Calculated properties

[RPBE//rev-vdW-DF2] conversion of surface-bound cyclo[CCCH2CH2CCCHCH] to cyclo[CCCH2CHCCCHCH] by O adatoms, with OH* as co-product, on Ir(100): activation barrier from the separately adsorbed reactants = 1.27 eV